First-principles data

harmonic transition-state theory on rev-vdW-DF2 run on loss of one Cl atom from adsorbed MoOCl3 to the Mo(110) surface, leaving MoOCl2* and Cl*, at a CH3 precoverage of 7.1 per nm², surface cell area 1.12 nm² (remark: this method missed its lab check on clean surfaces' barriers; the layer rearranges into a higher form than its reference, and a lower one may exist; the barrier may be too high, as the path starts above the reactants' lowest state; the saddle has no imaginary mode on a rigid slab; an earlier saddle may be higher; may be too fast, as any rise to the separated fragments isn't counted) finished: log10 of the forward rate constant in s⁻¹ (200 °C) = 1.1, log10 of the forward rate constant in s⁻¹ (300 °C) = 3.2, log10 of the forward rate constant in s⁻¹ (400 °C) = 4.6